isolated Ti adatom on Au(111) under 3% biaxial compressive strain by RPBE (remark: not checked against measurements; the search for paths was incomplete; a lower site may have been missed; the adatom is metastable, as it's lower once it enters or rearranges the surface) → adatom migration barrier for hopping in the most favourable direction 0.077 eV, surface exchange barrier 0.180 eV
single Si adatom on Si(100)-(2×1), with one Cl on each dimer atom by r2SCAN+rVV10 (remark: this method missed its lab check on barriers; a lower site may have been missed; the adatom is metastable, as it's lower once it enters or rearranges the surface; it may sink or react before it hops; relaxed in another spin state, of nearly the same energy; assumes that the spin changes freely along the path) → adatom migration barrier for hopping in the most favourable direction 0.453 eV
a single Ti adatom on Ta(110) under 3% of biaxial compression by RPBE (remark: not checked against measurements; functionals disagree on its spin) → adatom migration barrier for hopping in the most favourable direction 0.176 eV
Ag monomer on bare ZrN(100) by RPBE (remark: the same calculation in r2SCAN+rVV10 missed its lab check on barriers; the program warned about an electronic state) → adatom migration barrier for hopping in the most favourable direction 0.016 eV
isolated Mn adatom on Cu(110) under 1.5% biaxial compressive strain by RPBE (remark: not checked against measurements) → adatom migration barrier for hopping in the most favourable direction 0.147 eV, hopping diffusion barrier along the second easiest direction 0.955 eV, surface exchange barrier 0.154 eV
a single V adatom on monolayer MoTe2 by HSE06//r2SCAN+rVV10 (remark: the same calculation in r2SCAN+rVV10 missed its lab check on barriers) → adatom migration barrier for hopping in the most favourable direction 0.297 eV
phosphorus adatom on palladium (111) by r2SCAN+rVV10 (remark: this method missed its lab check on barriers; the slab's magnetism may be an artefact) → adatom migration barrier for hopping in the most favourable direction 0.291 eV
a single Pt adatom on Al(100) by r2SCAN+rVV10 (remark: this method missed its lab check on barriers; the adatom is partly embedded, or the surface buckles under it) → adatom migration barrier for hopping in the most favourable direction 2.283 eV
a single Mn adatom on bare TiC(100) by rev-vdW-DF2 (remark: the same calculation in r2SCAN+rVV10 missed its lab check on barriers; functionals disagree on its spin) → adatom migration barrier for hopping in the most favourable direction 0.194 eV
F monomer on bare NiAl(110) by RPBE (remark: the same calculation in r2SCAN+rVV10 missed its lab check on barriers) → adatom migration barrier for hopping in the most favourable direction 0.174 eV, hopping diffusion barrier along the second easiest direction 1.133 eV
rhodium adatom on silver (100) by r2SCAN+rVV10 (remark: this method missed its lab check on barriers) → adatom migration barrier for hopping in the most favourable direction 0.894 eV, surface exchange barrier 0.515 eV
a single H adatom on monolayer MoSe2 by rev-vdW-DF2 (remark: the same calculation in r2SCAN+rVV10 missed its lab check on barriers) → adatom migration barrier for hopping in the most favourable direction 1.072 eV
iron adatom on rhodium (110) by PBEsol (remark: the same calculation in r2SCAN+rVV10 missed its lab check on barriers) → adatom migration barrier for hopping in the most favourable direction 0.452 eV, hopping diffusion barrier along the second easiest direction 1.510 eV, surface exchange barrier 0.810 eV
one Nb adatom on H-terminated Ru(0001) with H in every fcc hollow by r2SCAN+rVV10 (remark: this method missed its lab check on barriers; the adatom is metastable, as it's lower once it enters or rearranges the surface; it may sink or react before it hops) → adatom migration barrier for hopping in the most favourable direction 0.809 eV
W₁ on 1.5% biaxially strained (tensile) monolayer WSe₂ by PBEsol (remark: the same calculation in r2SCAN+rVV10 missed its lab check on barriers; a closer site of lower spin may have been missed; the adatom is metastable, as it's lower once it enters or rearranges the surface) → adatom migration barrier for hopping in the most favourable direction 0.511 eV
single Y atom adsorbed on graphene by PBEsol (remark: the same calculation in r2SCAN+rVV10 missed its lab check on barriers; assumes that the spin changes freely along the path) → adatom migration barrier for hopping in the most favourable direction 0.361 eV
single Na adatom on θ-TaN(0001), with a full layer of NH in the places of the next N by r2SCAN+rVV10 (remark: this method missed its lab check on barriers; the program warned about an electronic state; the slab's magnetism may be an artefact; an idealized termination) → adatom migration barrier for hopping in the most favourable direction 0.330 eV
nickel adatom on rhenium (0001) by PBEsol (remark: the same calculation in r2SCAN+rVV10 missed its lab check on barriers) → adatom migration barrier for hopping in the most favourable direction 0.440 eV
a single W adatom on two layers of pseudomorphic Ag on W(110) by PBEsol (remark: not checked against measurements; the adatom is metastable, as it's lower once it enters or rearranges the surface; the added element's arrangement is assumed) → adatom migration barrier for hopping in the most favourable direction 0.442 eV, surface exchange barrier 0.762 eV
a single Au adatom on hydroxylated α-Al2O3(0001), with 15.3 bridging OH per nm² by HSE06//r2SCAN+rVV10 (remark: the same calculation in r2SCAN+rVV10 missed its lab check on barriers) → adatom migration barrier for hopping in the most favourable direction 0.330 eV, hopping diffusion barrier along the second easiest direction 0.394 eV
hafnium adatom on platinum (111) by r2SCAN+rVV10 (remark: this method missed its lab check on barriers; the program warned about an electronic state) → adatom migration barrier for hopping in the most favourable direction 0.190 eV
Pt₁ on 1.5% biaxially strained (tensile) monolayer MoS₂ by HSE06//r2SCAN+rVV10 (remark: the same calculation in r2SCAN+rVV10 missed its lab check on barriers) → adatom migration barrier for hopping in the most favourable direction 0.669 eV
single yttrium adatom on the (111) surface of TiN with a full monolayer of oxygen where the next nitrogen layer would be by RPBE (remark: the same calculation in r2SCAN+rVV10 missed its lab check on barriers; an idealized termination) → adatom migration barrier for hopping in the most favourable direction 0.810 eV
isolated Bi adatom on single-layer WS₂ by PBEsol (remark: the same calculation in r2SCAN+rVV10 missed its lab check on barriers; a closer site of lower spin may have been missed) → adatom migration barrier for hopping in the most favourable direction 0.036 eV